Computed values

At the HSE level, a neutral Au vacancy defect (v<sub>Au</sub>) in tetragonal AsAuPd<sub>5</sub> in P4/mmm (simulation box of 28 atoms) shows a density of electronic states g(E) within roughly 0.4 eV on either side of the Fermi level of 0.363 states/eV per atom.